Calculated properties

amorphous InGaZn4O7 capped with amorphous Al2O3, Zn atom (bonded to 3 O at 1.92 to 2.04 Å and 1 S at 2.26 Å; bonded to the added S; 1.6 Å into the amorphous InGaZn4O7 from the interface) at an O vacancy with added S (charge 0; 0.1 Å into the amorphous Al2O3 from the interface) in a stack / HSE06 ΔSCF (remark: atoms' shifts narrowly missed their lab check; one small model of the interface; includes a wider rearrangement of the stack) / ΔBE(Zn 2p) vs. the interior mean of defect-free amorphous InGaZn4O7 0.25 eV
ZrSiO4 (I41/amd), N on O's site next to P on Si's site, charge -2, Cs symmetry, atom: the defect's P, with 1 N, 2 O and 1 Si as neighbours / r²SCAN / highest local vibrational mode (LVM) frequency with only this atom allowed to move 744 1/cm / Einstein wavenumber along the intermediate principal axis (all other atoms fixed) 548 1/cm / ν̃_E (softest axis, all other atoms fixed) 524 1/cm
zinc-blende InP (F-43m), Ni on In's site, in its lowest form at each charge / r²SCAN / elastic dipole P at charge 0, with P_ij = P δ_ij (positive for expansion of the host) -8.7 eV
amorphous Ga-Zn oxide (Ga:Zn = 1:1), Zn atom (bonded to 5 O; to 4 O without the defect; 3.97 Å from the defect) at interstitial H (charge -1; as a hydroxyl; nearest metals Zn at 2.2 Å, Zn at 2.4 Å, Ga at 2.5 Å, Ga at 3.0 Å and Ga at 3.0 Å) / LAK on r2SCAN geometries (remark: such values missed their lab check; a learned potential made the glass; metals trap two of the electrons; includes a lasting rearrangement of the glass) / electric quadrupole interaction constant C_Q(⁶⁷Zn) 16.9 MHz
amorphous InGaZnO_x (In/Ga/Zn molar ratio 1/1/2), O atom (bonded to 1 Ga and 2 Zn; 2.95 Å from the defect) at an O vacancy with one H 3.1 Å away (charge -1; as H on metal; the missing O was bonded to 2 Ga and 1 Zn; the metals nearest to the vacant site are In at 1.8 Å, Zn at 2.1 Å, Ga at 2.7 Å, In at 3.0 Å and Ga at 3.1 Å) / LAK on r2SCAN geometries (remark: such values missed their lab check; a learned potential made the glass; it may ionize in a larger cell; metals trap two of the electrons, and in HSE06 such forms are almost never as stable as charge +1) / nuclear quadrupole coupling constant C_Q of ¹⁷O 5.49 MHz
the transition state for diffusion of H into the Si-terminated hexagonal MoSi2(10-11) surface, the most weakly bound atom of an adsorbed layer of 9.8 H atoms/nm² (7 per cell), with the others left on the surface, between its most stable site up to 2.15 Å deep and that 2.15 to 4.3 Å deep / rev-vdW-DF2 / greatest distance moved by a host atom under the combined influence of the cell's H atoms 0.29 Å / substrate deformation energy per supercell caused by all its H atoms 1.40 eV
the reaction SiH3CH3* → SiH2CH3* + H* on Si-terminated C54-TiSi2(111) precovered with 8.8 Si per nm², 1.36 nm² cell / rev-vdW-DF2 (remark: this method missed its lab check on clean surfaces' barriers; it binds differently on the clean surface; the clean surface's value is doubtful) / transition-state destabilization relative to the clean surface, both energies referenced to the gas (positive = less stable) 1.00 eV
monoclinic ZrO2, complex formed by gallium on the zirconium site and silicon on the zirconium site, charge state -1 / r²SCAN / Bader charge on a single O atom at 1.0 Å from the defect centre -1.48 e / Bader charge on a single O atom at 1.8 Å from the defect centre -1.51 e / Bader charge on a single O atom at 2.3 Å from the defect centre -1.35 e / Bader charge on a single O atom at 2.5 Å from the defect centre -1.51 e / Bader charge on a single O atom at 2.6 Å from the defect centre -1.36 e / Bader charge on a single O atom at 2.7 Å from the defect centre -1.29 e
alpha-cristobalite SiO2 (101) surface, single silanol coverage 4.9 /nm², reaction O-H* + Cr(acac)3 → O-Cr(acac)2* + Hacac (first ligand exchange), lateral cell area of 1.63 nm² / r2SCAN+rVV10 (remark: not checked against measurements; a structure isn't fully relaxed) / adsorption energy before reaction, E(adsorbed) − E(separated) -1.49 eV / reaction energy ΔE, separated reactants → separated products 0.18 eV / reaction energy at the most stable site found, from separated reactants to separated products -0.47 eV / energy of reaction from isolated reactants to adsorbed products, before any product desorbs -1.29 eV
amorphous In-Zn oxide (In:Zn = 5:1), In atom (bonded to 5 O at 2.04 to 2.29 Å), defect-free, quenched sample 7 / r²SCAN (remark: such values missed their lab check, which had only other elements; a learned potential made the glass) / C_Q(¹¹⁵In) 218 MHz / asymmetry η_Q of the quadrupole coupling tensor 0.50
β-Ga2O3 (No. 12), complex formed by beryllium on the gallium site and lithium on the gallium site, charge 0, spin 1/2, on the Ga site with 4 O at a mean 1.84 Å and the Ga site with 4 O at a mean 1.84 Å, about C1 symmetry, nucleus: Ga with 4 O at 1.82 to 1.87 Å, 1.87 Å from the atom with the most spin / HSE06 (remark: the isotropic part lacks core polarization) / ⁶⁹Ga isotropic hyperfine coupling -74.0 MHz / ⁶⁹Ga anisotropic hyperfine parameter b (A∥ = a + 2b) 1.18 MHz
TaN (P-6m2), WC-type structure, in compression along [0001], other stresses relaxed / r²SCAN (remark: past the first instability in r2SCAN) / lateral strain ε_lat normal to the plane containing the load axis and [2-1-10] at 20% longitudinal compressive strain 5.3 %
atomic rhodium on the Rh(111) surface precovered with zinc at 11.9 atoms/nm², lateral cell area: 1.01 nm² / rev-vdW-DF2 / closest Rh(ads)–Zn(surf) contact 2.55 Å / shortest Rh(adsorbate)–Rh(surface) bond length 2.65 Å
free-standing graphene sheet with one F atom on it and a V_6 pore (one missing hexagon) whose 6 edge atoms are replaced by N / transition-state theory on rev-vdW-DF2 on r2SCAN+rVV10 geometries (remark: not checked against measurements; rough, by a factor of ten or more; no tunnelling) / log_10[k(25 °C)/s⁻¹] for crossing the sheet-penetration barrier from the site where it lands 1.5 / log_10[k(400 °C)/s⁻¹] for crossing the sheet-penetration barrier from the site where it lands 8.4
gas-phase ligand exchange Ni(CH2CHCH2)Cp + Ga(CH3)3 → Ni(CH3)Cp + Ga(CH2CHCH2)(CH3)2 / PW6B95-D3(BJ) on a saddle from the learned potential OrbMol-v2 (remark: not checked against measurements; DFT didn't confirm this saddle) / E_el(TS) − E_el(separated reactants) for singlet step 1 of 2 31.4 kJ mol⁻¹
m-HfO2, complex formed by nitrogen on the oxygen site and tin on the hafnium site, q = +1, 3-fold coordinated O site, host O–Hf bond lengths 2.04–2.14 Å / r²SCAN / Bader charge on a single Hf atom at 3.7 Å from the defect centre 2.65 e / Bader charge on a single O atom at 4.0 Å from the defect centre -1.35 e / Bader charge on a single O atom at 4.4 Å from the defect centre -1.34 e / Bader charge on a single O atom at 4.9 Å from the defect centre -1.31 e
clean Mo(110), Cl atom (bonded to 3 Mo of the surface; one of 4 alike) of reacted GeCl4 (split into Ge (on Mo) and 4 × Cl (on Mo)), adsorption density 0.89 nm⁻² / r2SCAN ΔSCF on r2SCAN+rVV10 geometries (remark: its lab check passed, but had no case like this; other products may be lower) / Cl 2p3/2 BE (vs. E_F, one-point calibration to experiment) 199.29 eV
wurtzite GaN (P63mc), Na on Ga's site, charge -1, Cs but nearly C3v symmetry / r²SCAN / average distance between the defect Na atom and 4 neighboring N atoms 2.197 Å / total spin magnetic moment 1 μ_B
hydroxylated (0001) slab of hexagonal La2O3 (OH coverage: 10.0 nm⁻²), C atom (in C6H16N2Zr; bonded to 3 H and N; one of 2 alike) of the adsorbed product of the step O-H* + O-Zr(NEtMe)3* → (O)2Zr(NEtMe)2* + HNEtMe (earlier: Zr(NEtMe)4 binds at O-H and loses NEtMe as HNEtMe), adsorption density 0.83 nm⁻² / PBEsol ΔSCF on r2SCAN+rVV10 geometries (remark: not checked against measurements; one of several forms of this termination; the surface is metastable, as it has a lower form; the product may have lower forms; a little less sure, as it converged slowly) / carbon 1s core-level binding-energy shift relative to gas-phase TEMAZ C bonded to 3 H and N, averaged over 4 atoms -1.78 eV
Al(N(CH3)2)2Cp/RuAl(110) (Al/Ru termination) / rev-vdW-DF2 (remark: an adsorbate's ring lies on the surface, and has nearly left its metal) / ΔZPVE on adsorption 0.04 eV / change in work function due to adsorption of one adsorbate per 1.77 nm² -0.86 eV / top harmonic vibrational frequency of the adsorbed species 3083 1/cm
clean Ni(111), ordered monolayer of the phosphonic acid C18H39O3P (R-PO(OH)2 → RPO3* + H2, R = octadecyl), molecular coverage 3.21 nm⁻², 1 per periodic cell / rev-vdW-DF2 (remark: this kind of calculation missed its lab check) / coating thickness t (highest atom of the surface before coating to highest atom of the monolayer, H ignored) 15.7 Å
gaseous CBrI, name: bromoiodomethylene / binary-encounter-Bethe (BEB) theory on G0W0 levels//ωB97X-D3(BJ) (remark: not checked against measurements) / total ionization cross section at an incident electron energy of 10 eV 0.130 Å² / total ionization cross section at an incident electron energy of 12 eV 1.06 Å² / total ionization cross section at an incident electron energy of 15 eV 3.01 Å² / total ionization cross section at an incident electron energy of 20 eV 5.93 Å² / total ionization cross section at an incident electron energy of 30 eV 9.40 Å² / total ionization cross section at an incident electron energy of 50 eV 11.6 Å²
amorphous InGaZnO_x (In/Ga/Zn molar ratio 2/1/2), In atom (with a share of the trapped electrons; neighbours O at 2.08, 2.13, 2.13 and 2.32 Å; H at 2.36 Å; nearest metal Ga at 2.78 Å; 2.23 Å from the defect) at an O vacancy with one H 2.2 Å away (charge -1; as H on metal; the missing O was bonded to 3 In and 1 Ga; the metals nearest to the vacant site are Ga at 1.6 Å, In at 2.2 Å, In at 2.5 Å, In at 2.5 Å and Ga at 3.4 Å) / r²SCAN (remark: not checked against measurements; a learned potential made the glass; it may ionize in a larger cell; metals trap two of the electrons, and in HSE06 such forms are almost never as stable as charge +1; without the cell's charged background, about 0.2 eV higher per unit of positive charge; with the core hole its sign may differ) / In 1s binding energy shift in the initial-state approximation, relative to the In mean in the pristine film 0.31 eV / initial-state In 1s core-level binding energy shift relative to the same atom in the defect-free structure 0.04 eV
amorphous In-Ga-Zn oxide (In:Ga:Zn = 1:3:2), Ga atom (bonded to 5 O; 3.35 Å from the defect) at an O vacancy holding two H (charge +2; as one H on metal and a hydroxyl; the missing O was bonded to 1 Ga and 3 Zn; nearest metals Zn at 1.8 Å, Zn at 1.9 Å, Ga at 2.2 Å, Zn at 2.9 Å and Ga at 3.3 Å) / LAK on r2SCAN geometries (remark: such values missed their lab check; a learned potential made the glass; the sign means little, as η is near 1) / ⁷¹Ga QCC (C_Q) 7.8 MHz
clean AlN(10-10) surface, ordered monolayer of the sulfonic acid C10H5F17O3S (R-SO3H → RSO3* + H*, R = 1H,1H,2H,2H-perfluorodecyl, H* on a surface anion), molecular coverage 3.24 nm⁻², 1 per periodic cell / BEEF-vdW on rev-vdW-DF2 geometries (remark: not checked against measurements) / energy change per molecule on reaction of the gas with the uncoated surface (negative if energy is released) -5.65 eV
amorphous InGaZnO_x (In/Ga/Zn molar ratio 2/1/3), O atom (bonded to 1 Ga and 3 Zn at 1.87 to 2.20 Å), melt-quench model no. 4, without defects / r²SCAN (remark: such values missed their lab check; a learned potential made the glass) / nuclear quadrupole coupling constant C_Q of ¹⁷O -2.60 MHz / asymmetry η_Q of the quadrupole coupling tensor 0.78
antipolar orthorhombic Pbca ZrO2 with a lanthanum cation fraction of 6.25% and a compensating oxygen-vacancy concentration of 1.56% of O sites, epitaxially strained to the (111) plane of the polar phase at -1% biaxial strain, in its own lowest-energy orientation, single Zr30La2O63 SQS / GGA-PBEsol (remark: not checked against measurements) / ΔE vs. polar Pca21 film -3.4 meV per formula unit
cleavage of the In–O bond by HCl in water for the In(OH)2(H2O)-OIn(OH)2(H2O) cluster model of In2O3, 1 M pre-complexed etchant, +3 explicit H2O, new metal-ligand bond forms first / ωB97M-V/C-PCM//B3LYP-D4 (remark: this method missed its lab check; includes the metal's uptake of water; the metal may hold too few waters; forms with a further bridge, which can be much lower, were left out) / Gibbs free energy of association of the separated reactants into the reactant complex at 25 °C -133.5 kJ mol⁻¹ / free energy of the In–Cl bond-forming transition state TS1 relative to the isolated reactants at 25 °C -119.1 kJ mol⁻¹ / G(intermediate) − G(separated reactants) at 25 °C (bond intact, new non-aqua ligand on the metal) -156.5 kJ mol⁻¹ / Gibbs free energy of TS2 (In–O bond cleavage) relative to the separated reactants at 25 °C -118.2 kJ mol⁻¹ / Gibbs free energy of the product complex relative to the separated reactants at 25 °C -126.8 kJ mol⁻¹
ferroelectric SrBi2Ta2O9, fluorine at an interstitial site / r²SCAN (remark: the guest may have taken a host atom's site; this charge state isn't settled) / Bader charge on F for defect charge state q = +5 -0.77 e
transition state of the gas-phase reaction Hf(MeCp)2(CH3)2 + Si(OH)(NH2)3 → Hf(OSi(NH2)3)(MeCp)2(CH3) + CH4, singlet path; second reactant: a molecular model of a silanol on nitride; surface modeled: silicon nitride / ωB97X-D3(BJ) / forming H–C bond length 1.52 Å / Mayer bond order (MBO) of the H–C bond being formed 0.33
Zr-O bond-breaking reaction in aqueous etching of Zr silicate by the F⁻ ion (cluster model ZrF3-OSi(OH)3), microsolvated by 3 extra waters, 1 mol/L etchant, metal binds the entering ligand first / ωB97M-V/C-PCM//B3LYP-D4 (remark: this method missed its lab check; the change with temperature is unreliable; rough, as its top isn't a saddle; the metal has fewer neighbors than in many solids, so may react far more easily than its film; the metal may hold too few waters; ωB97M-V's barriers on metals are below measured ones; forms with a further bridge, which can be much lower, were left out) / log10 of the reaction rate per bond in 1/s from the Eyring equation at 80 °C with 1 M etchant 2.1
In-Ga-O in the amorphous phase (In:Ga at. ratio 1:5), H atom (of a hydroxyl; nearest O at 1.043 and 1.44 Å; its O has Ga at 1.88 Å (which has 4 O), Ga at 1.89 Å (5 O)) at interstitial H (charge +1; as a hydroxyl; nearest metals Ga at 2.3 Å, Ga at 2.6 Å, Ga at 2.8 Å, Ga at 2.8 Å and Ga at 2.8 Å) / LAK on r2SCAN geometries (remark: such values missed their lab check, which had only other elements; a learned potential made the glass) / ²H quadrupole coupling constant C_Q 0.113 MHz / asymmetry η_Q of the quadrupole coupling tensor 0.10